Simulation summary

InGaZnO4 (P2/m), Au incorporated on the Ga sublattice, Ga and Zn ordered in rows, charge +1, spin 1/2, about Cs symmetry, nucleus: In with 6 O at 2.13 to 2.23 Å, 4.85 Å from the atom with the most spin, mean of 2 alike
functional: DFT-HSE06
net spin on the atom (in its Voronoi cell): 0.000 electrons

Ni (Fm-3m), interstitial O (O_i) diffusion, FM order, O2 atmosphere at 1 bar, ideal dilute solution model, compound phases excluded
functional: r2SCAN + harmonic transition-state theory on rescaled RPBE geometries and vibrations
remark: the same calculation in RPBE missed its lab check on diffusivities; this functional tends to overestimate metals' moments
log10 of the permeability in atoms/(m s) (100 °C): 1.3
log10 of the permeability in atoms/(m s) (400 °C): 8.8
log10 of the permeability in atoms/(m s) (800 °C): 12.3

pristine NiAl (110) facet, N atom (bonded to 3 C, and to Al of the surface) of intact adsorbed NMe3, surface coverage 1.08 nm⁻²
functional: RPBE ΔSCF on r2SCAN+rVV10 geometries
remark: not checked against measurements; the hole is probably overscreened in this small cell
core-level N 1s binding-energy shift (relative to N bonded to 3 C in gaseous NMe3, after adding the adsorbate-free surface's work function): 0.36 eV

gaseous Rh(CO)(NO), name: carbonyl(nitrosyl)rhodium
functional: r2SCAN-D4//ωB97X-D3(BJ)
remark: not checked against measurements; the double hybrid and the other functionals disagree
adiabatic ionization energy: 8.51 eV
adiabatic electron affinity: 1.29 eV